Simulation summary

Q: What does HSE06 on r²SCAN geometries give for an O atom (neighbours Ga at 1.87 Å (which has 4 O), Ga at 1.92 Å (3 O), In at 2.09 Å (5 O); 2.3 Å from the defect) at an O vacancy (charge 0; the missing O was bonded to 1 In, 1 Ga and 1 Zn; nearest metals Ga at 1.4 Å, Zn at 1.6 Å, In at 2.4 Å, Ga at 3.1 Å and In at 3.4 Å) in amorphous mixed oxide of indium, gallium and zinc in the atomic proportions 1:3:2 (remark: such values missed their lab check; a learned potential made the glass)?
A: The quadrupole coupling C_Q of ¹⁷O is 6.31 MHz and the field-gradient asymmetry η is 0.20.

Task: estimate the LAK on r²SCAN geometries result for an O atom (bonded to 3 In and 1 Zn at 2.00 to 2.22 Å) in a-InGaZnO4 model prepared by cooling at 270 K/ps (non-defective cell, melt-quench realization 6) (remark: such values missed their lab check; a learned potential made the glass; the sign means little, as η is near 1).
Answer: quadrupole coupling C_Q of ¹⁷O -1.70 MHz